With GAM, we obtain for Sn3P4 [R-3m] a DOS near EF (about ±0.2 eV) of 0.191 states/eV per atom.
With DFT (LDA), we obtain for the (10-11) surface of Ti [P6/mmm] (15.9 Å film) a DOS near EF (about ±0.2 eV) of 1.339 states/eV per atom.
Calculations on the (100) surface of CuZrP2 [P4/nmm] (8.9 Å film) with DFT (LDA) (remark: doubtful) yield a DOS near EF (about ±0.2 eV) of 0.385 states/eV per atom.
With PBEsol+D3(BJ)+SOC, we obtain for a (100) slab of Sc2Pd2Ga [Immm] (8.5 Å thick film) a DOS near EF (about ±0.2 eV) of 0.773 states/eV per atom.